Task: estimate the HSE06 result for tetragonal MgZn8 (space group #139).
Answer: lowest zone-center optical phonon frequency (negative if imaginary) 64.52 cm-1

Task: estimate the PBEsol result for orthorhombic Hg2Zn3S2Te3 (space group #44) (uniaxially strained by -1% along [100]).
Answer: theoretical VBM–CBM gap 0.00 eV

Q: What does PBEsol give for tetragonal Ba3SrNi4Si4 (space group #107)?
A: The formation energy from the elements is -0.53 eV atom⁻¹.

Task: estimate the r2SCAN result for monoclinic CaZrHf2O7 (space group #5) ((001)-plane biaxial strain: +2%, cell clamped out of plane).
Answer: theoretical VBM–CBM gap 4.98 eV

Q: What does PBEsol give for tetragonal Mg2SnSiN4 (space group #82)?
A: The B_0 is 151 GPa.

Q: What does PBEsol give for trigonal ScInN2 (space group #156) (under 4 GPa)?
A: The theoretical direct band gap is 1.539 eV.

Q: What does r2SCAN give for orthorhombic MoAs2 (space group #36)?
A: The mean density of states in a window of roughly ±0.2 eV centred on E_F is 0.173 states/eV per atom, the Hill shear modulus is 106.6 GPa, the isotropic Young's modulus in the Voigt–Reuss–Hill (VRH) scheme is 259.3 GPa, the relative energy vs. the C2/m polymorph is 30.20 meV atom⁻¹, the polycrystalline Poisson's ratio ν (Hill average) is 0.216 and the longitudinal wave velocity of the polycrystalline aggregate is 6.081 km s⁻¹.

Q: What does SevenNet-l3i5 (machine-learned potential) give for monoclinic Au2InAlS2Se2 (space group #5)?
A: The V/N is 25.7 Å^3/atom.